Computed values

1. aqueous [In(OH)(H2O)5]²⁺, octahedral, singlet: B3LYP-D4/C-PCM with no outer waters In–OH bond length 2.044 Å, shortest In–OH2 bond length 2.224 Å, largest In–O<sub>w</sub> bond distance 2.253 Å